Computed values

(100)-oriented Ag2F5 surface (space group C2/c, no. 15), 13.5 Å film | r2SCAN | E_vac − E_F: 7.29 eV
ordered Mg0.25Cd0.75Se0.25Te0.75 (space group R3m, no. 160), neutral vacancy on the Te sublattice (site 3 of 3), 32-atom cell | HSE06 | calculated widest gap in the density of states around E_F: 1.317 eV | calculated E_LUMO − E_HOMO: 1.317 eV